Calculated properties

[DFT (PBEsol)] clean (111) surface of rhodium, band of the antisymmetric C-H stretch of CH3 bonded to Al and Rh (2 modes per cell) at the reacting site after the step AlMe3 → AlMe2* + Me*, supercell cross-section 1.0 nm² (remark: not checked against measurements; the product may have lower forms): infrared intensity I⊥ (per cell, field perpendicular to the surface plane) = 0.6 km/mol
[LAK on r2SCAN geometries] a-InGaO (In:Ga = 1:5), O atom (bonded to 3 Ga; 3.61 Å from the defect) at an O vacancy holding one H (charge +1; as H on metal; the missing O was bonded to 1 In and 2 Ga; nearest metals Ga at 2.0 Å, In at 2.1 Å, Ga at 3.0 Å, Ga at 3.1 Å and Ga at 3.6 Å) (remark: such values missed their lab check; a learned potential made the glass): ¹⁷O quadrupolar coupling constant C_Q = 5.15 MHz
[ωB97X-D3(BJ)] saddle point for the gas-phase WO₂(CH₃O)Cl + CH₃OH → WO₂(CH₃O)₂ + HCl protonolysis reaction, on the singlet surface: length of the forming H–Cl bond = 1.46 Å, Mayer bond order of the forming H-Cl bond = 0.64
[ωB97M-V/SMD//B3LYP-D4] INT2 for Ge–O cleavage by HCl in the GeO₂ cluster model Ge(OGeH₃)₂(OH)-OGeH₃ in aqueous solution, 3 further explicit waters, etchant at 1 mol/L, its parts already together, associative path; at this point: adduct: Ge–O(leaving group) Wiberg bond index = 0.41, IAO partial charge of the central Ge = 1.59 e, leaving O atom charge (IAO) = -0.78 e, WBI of the newly formed Ge–Cl bond = 0.59
[DFT (PBEsol)] Au at the Σ13 (510) symmetric tilt grain boundary about [001] in bcc Mo, one solute per 0.76 nm² of boundary area (remark: only its sign in r2SCAN was checked against measurements): change in Griffith work of interfacial separation per solute atom (Rice-Wang, negative if embrittling), solute at the energetically preferred site on either fracture surface = -1.28 eV
[r2SCAN meta-GGA] Mo atom dissolved interstitially in amorphous MgSiO₃, Fermi energy at midgap (remark: not checked against measurements; a learned potential made the glass; a higher charge may be more stable): charge state with the lowest formation energy = 3 e
[TASK] S substituting for O near the interface of amorphous HfO₂ on single-layer MoS₂, site in the amorphous HfO₂ film, 1.4 Å off interface 2, CN = 4 (Hf) (remark: one site in one model; one charge is only metastable; includes a wider rearrangement of the stack; not converged with the cell's size; the same calculation in HSE06 missed its lab check): +2/+1 transition energy above the valence-band top of single-layer MoS₂ = 1.94 eV
[G0W0@ωB97X-D3(BJ)//ωB97X-D3(BJ)] gaseous ZrCpF, name: (cyclopentadienyl)fluorozirconium (remark: not checked against measurements): IE of occupied level 7, numbered from the top with degenerate levels merged = 14.1 eV, IE of occupied level 8, numbered from the top with degenerate levels merged = 14.2 eV, IE of occupied level 9, numbered from the top with degenerate levels merged = 18.0 eV, IE of occupied level 10, numbered from the top with degenerate levels merged = 18.4 eV, IE of occupied level 11, numbered from the top with degenerate levels merged = 22.9 eV, IE of occupied level 12, numbered from the top with degenerate levels merged = 27.2 eV
[HSE06 on r2SCAN geometries] amorphous In-Ga-Zn oxide (In:Ga:Zn = 4:1:1), In atom (bonded to 6 O; 3.72 Å from the defect) at interstitial H (charge -1; as H on metal; nearest metals Zn at 1.6 Å, In at 1.9 Å, Ga at 2.8 Å, In at 2.9 Å and Ga at 3.0 Å) (remark: such values missed their lab check, which had only other elements; a learned potential made the glass; usually not the lowest form at this charge; includes a lasting rearrangement of the glass): ¹¹⁵In quadrupolar coupling constant C_Q = 121 MHz
[DD-r2SCAN] alpha-germanium, P_Ge-Sb_Ge associate, minimum-energy configuration at every charge state (remark: the pair may not be bound): ε(+2/0) − Ev = 0.32 eV, pressure coefficient of the (+2/0) charge transition level with respect to the valence band edge = -6 meV/GPa, shift per unit pressure of the (+2/0) trap depth measured from the conduction band edge, EC − ET = 54 meV/GPa
[r2SCAN on HSE06 geometries] 4H-SiC (P63mc), Pd on Si's site, 4H polytype, charge +1, spin 1/2, on the hexagonal site of Si, about C3v symmetry, nucleus: C with 4 Si at 1.88 to 1.89 Å, 2.95 Å from the atom with the most spin, mean of 3 alike: ∫(ρ↑ − ρ↓) dV over the atom's Voronoi cell = 0.025 electrons
[HSE06 (partly with r2SCAN force constants) + T-matrix] zinc blende GeSi, La_Ge center, off-center lanthanum in the -1 charge state, interstitial-like with an adjacent vacancy, ordered host model (remark: not checked against measurements; from a small supercell, whose images affect the defect strongly; the real, disordered material conducts heat much less well; rough, as an atom is too loosely held to be harmonic): first (lowest) phonon-scattering resonance frequency, from phase shifts, whether sharp or broad = 0.94 THz
[HSE06 ΔSCF on r2SCAN+rVV10 geometries] (101̄0) face of beta-Si₃N₄ bearing 4.5 NH₂ and 4.5 NH species per square nanometre, C atom (bonded to 3 H and Al; C-Al 1.98 Å) of intact adsorbed AlMe3, coverage = 0.76/nm2 (remark: not checked against measurements): shift in C 1s binding energy from that of C bonded to 3 H and Al in gaseous trimethylaluminum (TMA) = -2.16 eV
[LAK on r2SCAN geometries] a-InZnO (In:Zn = 2:1), In atom (bonded to 5 O; to 6 O without the defect; 2.68 Å from the defect) at interstitial H (charge -1; as H on metal; nearest metals In at 1.8 Å, Zn at 2.2 Å, Zn at 2.5 Å, In at 2.7 Å and In at 3.0 Å) (remark: such values missed their lab check, which had only other elements; a learned potential made the glass; usually not the lowest form at this charge; includes a lasting rearrangement of the glass): ¹¹⁵In quadrupolar coupling constant C_Q = -164 MHz
[G0W0@ωB97X-D3(BJ)//ωB97X-D3(BJ)] gaseous Si(NMe2)2(OMe), name: bis(dimethylamido)(methoxo)silicon (remark: not checked against measurements): IE of occupied level 13, numbered from the top with degenerate levels merged = 15.2 eV, IE of occupied level 14, numbered from the top with degenerate levels merged = 15.3 eV, IE of occupied level 15, numbered from the top with degenerate levels merged = 15.5 eV, IE of occupied level 16, numbered from the top with degenerate levels merged = 16.2 eV, IE of occupied level 17, numbered from the top with degenerate levels merged = 16.2 eV, IE of occupied level 18, numbered from the top with degenerate levels merged = 17.4 eV
[rev-vdW-DF2] elementary step NiCl₂* → NiCl* + Cl* on NiAl(110) (Al/Ni termination, H precoverage 12.8 nm⁻²), cell cross-section 0.94 nm^2 (remark: this method puts whole depositions too far uphill; the layer rearranges into a higher form than its reference, and a lower one may exist): reaction energy relative to isolated adsorbed species, without coadsorbate interactions = -0.16 eV
[PBE0-D3(BJ) on r2SCAN+rVV10 geometries] amorphous ZrSiO4, reaction Si-O + H2 → Si-H + H-O of one molecule with one Si-O bond, at one 1.61 Å bond picked for a low transition state, with the attacked Si bonded to 4 O, and the leaving O to 1 Si and 1 Zr at an angle of 126° to the bond (remark: the same calculation in r2SCAN+rVV10 missed its lab check on reaction energies; a learned potential made the glass; the search is unsure in glasses with a metal; the attacked bond doesn't fully break): ΔE_rxn (vs. free molecule + empty glass, negative = favourable) = 0.89 eV
[r2SCAN on HSE06 geometries] baddeleyite (zirconium dioxide), Ti_Zr-Va_O associate, charge -1, spin 1/2, on the O site with 3 Zr at a mean 2.09 Å, about C1 symmetry, nucleus: O with 3 Zr at 2.11 to 2.22 Å and 1 Ti at 2.22 Å, 2.22 Å from the atom with the most spin (remark: in a test radical the isotropic part was over 25% off the all-electron value): ¹⁷O A_iso = -2.91 MHz, anisotropic part b of the ¹⁷O hyperfine interaction (A∥ = a_iso + 2b) = -2.33 MHz
[HSE06 hybrid DFT] α-Al2O3 (R-3c), N on O's site next to interstitial Cu, charge +2, spin 1, about C1 symmetry, nucleus: N with 4 Al at 1.90 to 2.03 Å and 1 Cu at 1.94 Å, part of the defect, 1.94 Å from the atom with the most spin: ¹⁴N HFC principal value Aii (lowest in magnitude) = -5.68 MHz, ¹⁴N principal hyperfine coupling constant (middle by magnitude) = -5.76 MHz, principal ¹⁴N hyperfine coupling constant of largest magnitude = 29.1 MHz, core-polarization contribution to the ¹⁴N isotropic hyperfine coupling constant = -11.0 MHz
[RPBE//rev-vdW-DF2] *SiH₃SiHSiH₃ → *SiH₃SiH + *SiH₃ on the Si-terminated (110) facet of Mo₅Si₃ (remark: not checked against measurements): reaction energy relative to isolated adsorbed species, without coadsorbate interactions = -0.86 eV
[PBEsol on HSE06 geometries] rutile (titanium dioxide), Rh_Ti center, charge +1, spin 1, about Cs symmetry, nucleus: O with 2 Ti at 1.95 to 1.96 Å and 1 Rh at 1.99 Å, 1.99 Å from the atom with the most spin: ¹⁷O A_iso = 1.06 MHz, anisotropic part b of the ¹⁷O hyperfine interaction (A∥ = a_iso + 2b) = -2.84 MHz, oxygen-17 quadrupole coupling constant (QCC) = -3.69 MHz, ∫(ρ↑ − ρ↓) dV over the atom's Voronoi cell = 0.069 electrons
[ωB97X-D3(BJ)] gaseous TiCl4(thf)⁺, doublet, cation of: tetrachloro(tetrahydrofuran)titanium: largest ∠Cl–Ti–O = 152 deg
[RPBE//rev-vdW-DF2] Ni(CH2CHCH2)Cp adsorbed on Si-terminated NiSi2(111) precovered with 5.2 CH2CHCH2 per nm², 1.15 nm² cell (remark: the same calculation in rev-vdW-DF2 missed its lab check on clean surfaces; the search may have missed a lower arrangement of the layer): E_f vs. gas-phase Ni(CH2CHCH2)Cp = 0.45 eV
[TASK] Si-site Al near the boundary between SiO₂ and polar-face 4H-SiC, interface 1: SiO₂ on the (0001) Si-polar face of 4H-SiC, site 5.9 Å into the 4H-SiC, 4 C neighbours (remark: one site in one model; the same calculation in HSE06 missed its lab check): E(0/-1) − EV in terms of the 4H-SiC valence band edge = 0.24 eV
[HISS] m-hafnia, W_Hf-Va_O associate, O site in a shell of 3 Hf, mean radius 2.08 Å, charge states -1 and -2 with net moments of 3 μB and 2 μB respectively (remark: the spin is unsure; the carrier changes its orbital on the way; from an extrapolated curve; such barriers missed their lab check, and real ones can be far lower): classical electron-capture energy barrier from the crossing of the configuration-coordinate curves, initial charge -1 = 0.01 eV
[r2SCAN+rVV10] clean (111) surface of platinum, C atom (in C9H15Pt; bonded to 3 C and Pt) of the adsorbed product of the step Pt(MeCp)Me3 → C9H15Pt* + H* (Pt(MeCp)Me3 dissociates at a C-H bond of the ring's methyl), coverage = 0.94/nm2 (remark: the program warned about the relaxation's electronic state; the product may have lower forms): minimum bond distance r_min(C–C) = 1.45 Å, longest C–C bond length = 1.46 Å, bond length d(C-Pt) = 2.42 Å, z coordinate relative to the highest non-hydrogen atom of the slab without adsorbate = 2.3 Å
[HSE06 hybrid DFT] P42/nmc tetragonal Hf₀.₅Zr₀.₅O₂, Ho on 18.8% of cation sites, compensating O vacancies on 4.69% of O sites, 0 GPa, Hf₁₃Zr₁₃Ho₆O₆₁ quasirandom supercell, single configuration (remark: not checked against measurements; the tetragonal cell is distorted, and is tetragonal only on average; nearer to cubic than to tetragonal; 4f levels left out): calculated energy gap (counting any defect levels) = 5.60 eV
[PBEsol on HSE06 geometries] h-BN (P63/mmc), Be on B's site next to a vacancy of B, at the measured lattice, charge -1, spin 1/2, about C1 symmetry, nucleus: N with 3 B at 1.43 to 1.45 Å, 2.36 Å from the atom with the most spin: isotropic ¹⁴N hfcc = 12.6 MHz, dipolar hyperfine coupling T of ¹⁴N (A∥ = A_iso + 2T) = 3.07 MHz, ¹⁴N nuclear quadrupole coupling constant = 0.35 MHz, ∫(ρ↑ − ρ↓) dV over the atom's Voronoi cell = 0.050 electrons
[r2SCAN meta-GGA] Ni₂Si (dinickel silicide) (No. 62), vacancy-mediated migration of Sc, Ni sublattice, paired with V_Ni, lattice parameters b < a < c: net Bader charge of the Sc atom in the transition state = 1.44 e, transition-state scandium magnetic moment = 0 μ_B, relaxation volume at the saddle point = 9.4 Å^3, shortest Sc–Ni separation in the transition-state geometry = 2.35 Å, shortest Sc–Si separation in the transition-state geometry = 2.49 Å
[PBE0-D3(BJ)/SMD//B3LYP-D4] H₃O⁺-assisted hydrolysis of MoO₂(OH)–OMoO₂OH (a cluster mimicking MoO₃) at the Mo–O bond in water, 1 M etchant, no further explicit water, hydrolysis (remark: this method missed its lab check; includes the metal's uptake of water; the metal may hold too few waters; with so few waters the separated reactants lie too high, so the etchant seems too reactive; forms with a further bridge, which can be much lower, were left out): free energy of the pre-reaction complex with respect to the isolated reactants at 25 °C = -7.6 kJ mol⁻¹, free energy of the product complex with respect to the isolated reactants at 25 °C = 40.1 kJ mol⁻¹
[DD-r2SCAN] HfZrO₄ (HZO) (No. 7), C_O-Hᵢ associate, at an O site coordinated by 2 Hf and 2 Zr (mean distance 2.19 Å), magnetic moment 1 μB in charge state -2 and 0 μB in charge state -3, metastable configuration in charge state -2 (remark: one charge is never the lowest (negative U); the host also self-traps holes; such values missed their lab check): FWHM at 0 K of the luminescence from hole capture by a centre of charge -3 = 0.50 eV
[rev-vdW-DF2] SiCl₄* → SiCl₃* + Cl* step on Si-terminated CoSi₂(111) at a CH₂CHCH₂ precoverage of 6.3 nm⁻², cell cross-section 1.12 nm^2 (remark: this method missed its lab check on clean surfaces' barriers; the barrier may be too high, as the path starts above the reactants' lowest state; the surface itself rearranges; the layer rearranges into a higher form than its reference, and a lower one may exist; the search may have missed a lower arrangement of the layer; the barrier may be too low, as DFT didn't follow the whole path): TS energy vs. gas-phase reactant = 1.97 eV